Computed values

As measured, undoped GeO2 (rutile, P42/mnm) has a band gap of 4.68 eV.
Q: What does PBEsol give for sulfur incorporated on the oxygen sublattice (S_O) in GeO2 (I4_1/amd, no. 141) (1 in every 20 substituted)?
A: The calculated widest gap near the Fermi level is 1.450 eV and the calculated gap between filled and empty levels is 1.450 eV.